| Crystal | Symmetry | System | Method | Remark | Result |
|---|---|---|---|---|---|
| CuAu-ordered GaAlN2 | - | +3% uniaxial strain along [001], other dimensions held | PBE | - | total (electronic + ionic) dielectric constant 10 |
| LuYAl2O6 | P4/mmm | at 16 GPa | r²SCAN | - | computed band gap 3.6 eV |
| Pb2MgS2Se | P3m1, No. 156 | - | PET-OMAD-S (machine-learned potential) | - | lowest optical phonon frequency at Γ (imaginary shown as negative) 47.56 cm^-1 |
| SnSi11 | Cm, No. 8 | at 4 GPa | HSE06 | doubtful: the step to a band edge, which was taken from another method's bands, may not hold here | computed band gap 0.5 eV |
| Li2FeO3 | Cmc21 | +2% biaxial strain in the (100) plane | LDA+U | - | magnetization M 0.0 μ_B/atom |
| SrCaTiSnO6 | I-4, No. 82 | -1.5% biaxial strain in the (100) plane | PET-OMat-S (machine-learned potential) | - | volume per atom 12 Å3/atom |
| tantalum disulfide (TaS2) | - | nanosheet, on the lattice of TaSe2 | PBE | - | lowest optical phonon frequency at Γ (imaginary shown as negative) 179.6 cm^-1 |
| Ca7Fe4Pb13 | P4/m, No. 83 | - | PBE | - | unit-cell parameter a 11.81 Å; unit-cell edge length c 4.799 Å |
| KLaTi2O6 | Pmm2, No. 25 | - | PBEsol | - | crystallographic density Dx 5.208 g/cc; average nearest-neighbour interatomic distance 2.080 Å; unit-cell parameter a 3.886 Å; lattice constant b 7.803 Å; unit-cell edge length c 3.888 Å; mean Ti-site bond distance (CN = 6) 1.954 Å |
| HgCd2S3 | P63mc, No. 186 | on the lattice of HgMg2S3 | PBE | - | average nearest-neighbour interatomic distance 2.506 Å; mean Cd-site bond distance (CN = 4) 2.503 Å |
| LiPd | P-6m2, No. 187 | +1.5% biaxial strain in the (10-10) plane | WC+SOC | - | computed band gap 0.0 eV |
| Al2NP | P3m1, No. 156 | +2% biaxial strain in the (0001) plane, other dimensions held | AM05 | without LO-TO splitting | highest Γ-point phonon frequency 633 cm^-1 |
| EuIr2Ge2 | I4/mmm, No. 139 | - | revPBE | - | magnetization M 1.4 μ_B/atom |
| HfTi3O8 | P-42m, No. 111 | - | PBEsol | without LO-TO splitting | highest Γ-point phonon frequency 777 cm^-1 |
| HfNi3Si2Ge2 | Pm, No. 6 | at 3 GPa | PBEsol | - | computed band gap 0.0 eV |
| SnCdO2 | P4mm, No. 99 | - | LDA | doubtful: it includes the strain energy of another functional's geometry | formation enthalpy -1.2 eV/atom |
| LiRhCuBi | F-43m | on the lattice of LiRhPdBi | PBEsol | - | average DOS within approximately ±0.2 eV of the Fermi level 0.617 states/eV per atom; Fermi velocity averaged over the Fermi surface 5.006 10⁵ m/s |
| Sc3Y2N5 | I4/mmm, No. 139 | - | optB86b-vdW | - | volume per atom 13 Å3/atom |
| RhCo2CuAl2 | P-4m2, No. 115 | - | PET-OMat-S (machine-learned potential) | - | volume per atom 15 Å3/atom |
| Zr2N2O | C2/m, No. 12 | - | HSE06+D3(BJ)-ATM | - | computed band gap 2.9 eV |
| SnGa4Se7 | Pc, No. 7 | -1% uniaxial strain along [001] | r²SCAN | - | longest Sn–neighbour distance in the first coordination sphere 3.090 Å; average lateral strain 0.216 % |
| wurtzite-derived zinc silicon nitride | - | -1.5% uniaxial strain along [010] | PBE+D3(BJ) | doubtful | hole conductivity effective mass (directional harmonic mean) 1.226 m_0 |
| CoNi4Cu5 | P-6m2 | -2.25% biaxial strain in the (0001) plane | PET-MAD-S 1.6 (machine-learned potential) | - | total energy per atom referenced to zero strain 15.30 meV atom⁻¹; mean in-plane stress σ∥ (positive = tensile) -10.66 GPa |
| inverse perovskite Ca3PbO | - | +2% uniaxial strain along [110], other dimensions held | AM05 | - | total energy per atom referenced to zero strain 3.265 meV atom⁻¹; σ_uniaxial (tensile > 0) 2.284 GPa |
| GeSi11 | P3m1 | - | GFN1-xTB (tight binding) | - | volume per atom 22 Å3/atom |
| zinc fluoride (ZnF2) | Fm-3m, No. 225 | at 2.5 GPa | r²SCAN | doubtful: it includes the strain energy of another functional's geometry | relative enthalpy ΔH (vs. rutile phase) 103.1 meV atom⁻¹ |
| Sr3Tc2O8 | R-3m, No. 166 | on the lattice of Sr3Mn2O8 | PBEsol | - | average DOS within approximately ±0.4 eV of the Fermi level 0.710 states/eV per atom |
| Cd4As2S | P3m1 | - | SevenNet-0 (machine-learned potential) | - | formation enthalpy -0.2 eV/atom |
| AsInP2 | Cm, No. 8 | - | PET-OMat-S (machine-learned potential) | - | formation enthalpy 0.1 eV/atom |
| CsCl-type InRh | Pm-3m, No. 221 | - | r²SCAN | without LO-TO splitting | highest Γ-point phonon frequency 176 cm^-1 |
| monoclinic aluminum niobate | - | -0.5% uniaxial strain along [001] | CHGNet 0.3.0 (machine-learned potential) | - | total energy per atom referenced to zero strain 0.197 meV atom⁻¹; σ_uniaxial (tensile > 0) -0.977 GPa |
| rock-salt lead(II) sulfide | - | +1.5% uniaxial strain along [001], other dimensions held | PBEsol | - | lowest optical phonon frequency at Γ (imaginary shown as negative) 38.36 cm^-1 |